DFT results

Task: estimate the r2SCAN result for tetragonal AuInNi2 [P4/mmm, #123].
Answer: λ at the reflectance dip 410 nm and reflectance at the local minimum of the reflection spectrum 42 %